First-principles data

At the PBEsol level, NaKNiF4 in #107 (+1.2% biaxial strain in the (001) plane) shows an ε_zz (z normal to the (001) plane) of -0.723 %.